PBEsol (partly with r²SCAN force constants) + T-matrix and Boltzmann transport gives Ta substituting for C in 3C-silicon carbide (charge +3, Ta relaxed off the site, like an interstitial beside a vacancy, no free-carrier scattering, 1e20 defects/cm³) (remark: the same calculation in r2SCAN missed its lab check on dopants that give free carriers) an average defect scattering rate of 2 THz phonons from mass contrast alone of 4.6 ns⁻¹, an average defect scattering rate of 3 THz phonons from mass contrast alone of 67 ns⁻¹, an average defect scattering rate of 4 THz phonons from mass contrast alone of 770 ns⁻¹, an average defect scattering rate of 6 THz phonons from mass contrast alone of 120 ns⁻¹, an average defect scattering rate of 8 THz phonons from mass contrast alone of 66 ns⁻¹ and an average defect scattering rate of 12 THz phonons from mass contrast alone of 94 ns⁻¹.